DFT results

At the PBEsol level, Te substituting for Cl (2-fold site) in a sheet of PuCl3 (1 in 24) shows a vacuum work function of 5.52 eV.
At the PET-OMat-S (machine-learned potential) level, Cu at the Hg position in mercuric selenide (HgSe) (P4_2/mnm) (1 in 16) shows a substitution energy of 0.37 eV.
According to HSE06, Na3NbSe4(001) (I-43m) (14.7 Å film) has a theoretical bandgap energy of 2.18 eV.
According to r2SCAN, Ga at the Sn position (site 2 of 3) in La2PdCu3Sn4 (C222) (1 in 12) has a unit-cell edge length a of 6.369 Å, a lattice parameter b of 6.398 Å, a lattice parameter c of 10.57 Å, a mean dopant-site bond length (CN = 4) of 2.530 Å and a change in average atomic volume of -1.300 %.
According to BLYP, RbCrSe2 (R3m) has a magnetization M of 0.75 μB/atom.
According to r2SCAN, Ti2Ge(101) (I4/mcm) (7.8 Å film) has a mean nearest-neighbour distance of 2.612 Å, a distance between the top and bottom atomic planes of the slab of 6.364 Å and a separation of the closest pair of atoms of 2.578 Å.
At the r2SCAN level, Pb at the Ag position in CsAgO (I4/mmm) (1 in 12) shows a theoretical largest Eg near the Fermi energy of 1.189 eV and a theoretical occupied-unoccupied gap of 0.593 eV.
According to PBEsol, neutral Zn on the Sc site in LaScZn4 (F-43m) (24-atom cell) has a DOS within ~0.4 eV of EF of 0.643 states/eV per atom.